DFT results

Compound & Symmetry & Case & Functional & Remark & Result \\
\hline
amorphous In-Ga-Zn-O (In:Ga:Zn = 5:1:6) & - & Zn atom (bonded to 4 O at 1.95 to 2.00 Å) (the higher in coupling of 2 such), defect-free quenched configuration #1 & r2SCAN with semicore states & such values missed their lab check; a learned potential made the glass & nuclear quadrupole coupling constant C_Q of ⁶⁷Zn 13.5 MHz \\
tetragonal LaRu$_{2}$Si$_{2}$ & I4/mmm & at the r2SCAN equilibrium geometry & LAK & - & a-axis ρ₀λ figure of merit in the constant-mean-free-path approximation 23.9 ×10⁻¹⁶ Ω m²; resistivity–mean free path product for transport along c, constant-λ approximation 10.3 ×10⁻¹⁶ Ω m²; resistivity-mean free path product ρλ in the constant-λ approximation (from the orientationally averaged conductivity) 16.6 ×10⁻¹⁶ Ω m² \\
rutile-structured TiO$_{2}$ with 1 magnesium substituted for titanium and 1 missing oxygen atom per 8 formula units & - & space group Cm, lowest-energy configuration sampled, fully relaxed at zero pressure & r2SCAN+rVV10 & not checked against measurements & average Mg bond length 1.989 angstrom; d$_{min}$ of Mg bonds 1.973 angstrom; CN_eff(Mg) 5; maximum atomic displacement of Mg relative to its ideal position 0.14 angstrom; average Ti bond length 1.931 angstrom; d$_{min}$ of Ti bonds 1.745 angstrom \\
gaseous RhMeCl⁺ & - & triplet, cation of: chloro(methyl)rhodium & ωB97M-V//ωB97X-D3(BJ) & the singlet is spin-contaminated, so the true gap is probably about twice this & singlet energy relative to the triplet (without ZPE) 0.26 eV \\
gaseous Ta(NEt2)2 & - & name: bis(diethylamido)tantalum & PBE0-D3(BJ)//ωB97X-D3(BJ) & not checked against measurements; a ground state's spin is unsure & first adiabatic ionization energy (cation relaxes to a rearranged structure) 5.38 eV; adiabatic electron affinity (AEA) 0.11 eV; anion vertical detachment energy 0.25 eV \\
the gas-phase dissociative ionization e⁻ + HfCp2Me → HfCpMe + Cp⁺ + 2 e⁻ & - & - & PBE0-D3(BJ)//ωB97X-D3(BJ) & not checked against measurements & 0 K thermochemical limit for the reaction 12.92 eV \\
clean Si(001)-2×1 with +1.5% in-plane biaxial strain & - & reaction SiHCl3(g) → SiHCl2* + Cl* (dissociative adsorption; the two halves go to the two atoms of one dimer) at whichever two nearby dimer atoms give the lowest path (bare Si and bare Si), in-plane supercell area 2.44 nm² & r2SCAN+rVV10 & - & formed Si-Si bond length in the final state (FS) 2.33 angstrom; d_Cl-Si (new bond, final state) 2.08 angstrom \\
unsupported (011) nanosheet comprising 8 cationic layers of m-HfO$_{2}$ (P21/c) & - & after adsorption of 1 NH$_{3}$ per 37 Å² on each of the two surfaces & r2SCAN on r2SCAN+rVV10 geometries & not checked against measurements; sensitive to the arrangement of H & absolute value of the vacuum-level discontinuity across the film 0.01 eV \\
wurtzite AlN with Y on 25% of the cation sites, with the dopants filling whole columns along c & - & stress-free, Al36Y12N48 cell & DFT (LDA) & not checked against measurements & unit-cell edge length a 3.262 angstrom; unit-cell parameter c 5.059 angstrom \\
anatase TiO$_{2}$:Bi (2 Bi replacing Ti, 1 O vacancy, 12-formula-unit cell) & - & relaxed to zero stress, lowest-energy configuration sampled, SG P1, axes as in ideal anatase, a ≤ b & DFT (LDA) & not checked against measurements; the anatase cell is partly reconstructed; includes local shifts around the defects & mean Ti polar displacement along the a axis 0.039 angstrom; mean polar off-centring of titanium along the b axis 0.012 angstrom; mean Ti polar displacement along the c axis 0.004 angstrom; polarization P from ionic displacements and formal charges 13.9 μC/cm2 \\
orthorhombic RhSi (rhodium monosilicide) & Pnma & Cu$_\text{Si}$ & DFT (r2SCAN) & - & Ω$_{rel}$ (supercell size: 192 sites) 0.2 Å3; nearest defect atom–Si distance 2.50 angstrom; distance of the Cu defect atom from the centre of its site 0.08 angstrom; Q$_{Bader}$(Cu), defect atom 0.08 e \\
gas-phase dissociative ionization e⁻ + SbMe2(iPr) → SbMe(iPr)⁺ + CH3 + 2 e⁻ & - & - & PBE0-D3(BJ)//ωB97X-D3(BJ) & not checked against measurements & 0 K thermochemical limit for the reaction 9.67 eV \\
β-trisilicon tetranitride & P6$_{3}$/m & N$_\text{i}$, total spin moment of 1 μB in the -2 charge state and 0 μB in the -3 charge state, with a metastable structure in the -3 charge state & HISS & one charge is never the lowest (negative U); such values missed their lab check & relaxation energy in charge state -2, from the equilibrium geometry of charge state -3 1.38 eV; Huang–Rhys factor S for relaxation in charge state -2 from the geometry of charge state -3 20; energy of the effective phonon mode at charge -2, 1D configuration coordinate for the -2/-3 transition 65 meV; relaxation energy in charge state -3, from the equilibrium geometry of charge state -2 1.53 eV; Huang–Rhys factor S for relaxation in charge state -3 from the geometry of charge state -2 21; energy of the effective phonon mode at charge -3, 1D configuration coordinate for the -2/-3 transition 68 meV \\
a-InGaZnO$_{4}$ at a low density of 5.53 g/cm³ & - & O atom (neighbours Zn at 2.01 Å (which has 5 O), Zn at 2.05 Å (4 O), In at 2.16 Å (5 O), In at 2.16 Å (4 O); 3.52 Å from the defect) at an O vacancy (charge +1; the missing O was bonded to 3 In and 1 Zn; nearest metals In at 1.9 Å, Zn at 2.2 Å, In at 2.5 Å, In at 2.8 Å and In at 2.9 Å) & HSE06 on r2SCAN geometries & not checked against measurements; a learned potential made the glass; this form is never the stable one in HSE06 & isotropic ¹⁷O hyperfine constant a$_{iso}$ -92.0 MHz; ¹⁷O hyperfine tensor eigenvalue closest to zero -78.0 MHz; principal ¹⁷O HFCC (middle in magnitude) -78.0 MHz; principal ¹⁷O HFCC (largest in magnitude) -119 MHz \\
bare TiN(100) & - & MoO2Cl2 adsorbed on a full inhibitor layer of bis(dimethylamino)dimethylsilane (bound by SiMe2(NMe2)2 → SiC4H12N* + C2H6N*; 1.1 per nm²), 1.78 nm² cell & rev-vdW-DF2//r2SCAN+rVV10 & not checked against measurements & adsorption energy of the intact molecule, negative when bound -3.39 eV \\
free-standing (110) film of 16 cation layers cut from zinc blende (F-43m) AlN & - & pristine surface, indexed using lattice parameters 4.4, 4.4 and 4.4 Å & r2SCAN+rVV10 & not checked against measurements; the k-mesh can miss a band edge & electron affinity from the bulk CBM, averaged over both surfaces 2.55 eV \\
V_O in a-In-Zn-O (In:Zn = 2:1) & - & site average & DD-PBE0 & a learned potential made the glass; not checked against measurements; only 7 of 32 sites gave a value; in r2SCAN it would probably ionise first at most sites; a larger cell would probably lower r2SCAN's barrier at most sites & lowest vacancy hopping barrier for a single hop in the 0 charge state 1.48 eV \\
CHNH(ads) → HCN(ads) + H(ads) on Al-terminated γ-TiAl(110) & - & - & harmonic transition-state theory on rev-vdW-DF2 & this method missed its lab check on barriers & log10(k$_{f}$/s⁻¹) at 200 °C 9.8; log10(k$_{f}$/s⁻¹) at 300 °C 10.4; log10(k$_{f}$/s⁻¹) at 400 °C 10.9; log10 of the backward rate constant in site⁻¹ s⁻¹ at 300 °C and unit coverages 2.1 \\
wurtzite GaN alloyed with In at 50% of the cation sites & - & 0 GPa, Ga$_{24}$In$_{24}$N$_{48}$ quasirandom supercell, single configuration & DFT (r2SCAN) & not checked against measurements & k$_{t}$^2 3.0 % \\
bare Ru(0001) & - & tricarbonyl(trimethylenemethane)ruthenium adsorbed on a full inhibitor layer of aniline (bound by aniline → C6H6N* + ½ H2; 1.9 per nm²), 1.57 nm² cell & transition-state theory on optB88-vdW//r2SCAN+rVV10 & not checked against measurements; with estimated vibrations & Arrhenius activation energy E$_{a}$,des for desorption of the intact molecule, T = 250 °C 3.21 eV; common logarithm of k$_{des}$ in s⁻¹ for the molecularly adsorbed species leaving intact at 150 °C -20.1; common logarithm of k$_{des}$ in s⁻¹ for the molecularly adsorbed species leaving intact at 250 °C -12.7; common logarithm of k$_{des}$ in s⁻¹ for the molecularly adsorbed species leaving intact at 350 °C -7.8 \\
Ge-terminated Si(001)-(2×1), clean apart from the reaction site, with Ge as the top atomic layer & - & reaction BH* → B* + H* (decomposition of an adsorbed fragment; the group's H moves to a surface Ge atom that is three or more bonds from its site) bridging neighbouring atoms of two dimers in one row (Ge and Ge), in-plane supercell area 2.36 nm² & HSE06-D3(BJ)//r2SCAN+rVV10 & r2SCAN+rVV10 missed its lab check on barriers; a lower path may exist; a spin crossing wasn't calculated; a state with two lone dangling bonds may have a lower, spin-polarized form; the reference surface relaxed to a lower form; the surface rearranged as it relaxed & forward reaction barrier, E$_{a}$,fwd 2.82 eV \\
the coincidence interface of Cu(111) with bcc Ta(110) & - & matched at 14:10 surface cells, rotated by 10.2°, Ta strained by 3.1% and -2.7% & DFT (r2SCAN) & this method missed its lab check; an idealized interface & work of adhesion 3.49 J/m² \\
tetragonal ordered Ge$_{0.25}$Si$_{0.75}$ & P-4m2 & S$_\text{Ge}$, ordered alloy & hybrid DFT (HSE06) & a less sure level; a charge may not be stable; this method missed its lab check & double donor level (2+/+) above E$_{v}$ 0.42 eV; double donor level (2+/+) below E$_{c}$ 0.51 eV \\
AlCl3 on the α-Al2O3(0001) facet, hydroxylated with 5.1 terminal and 5.1 bridging OH per nm² & - & adsorbed without dissociation, 0.73/nm² & r2SCAN+rVV10 & a bond of the surface opens & slab deformation energy 4.41 eV; adsorbate contribution to the deformation energy 3.57 eV; interaction energy of adsorbate and substrate frozen in their adsorbed geometries -10.63 eV; ΔE$_{c}$,nl on adsorption (nonlocal dispersion term) -0.62 eV; zero-point energy change upon adsorption (ΔZPE) 0.06 eV; highest harmonic ν̃ of the adsorbate 620 cm-1 \\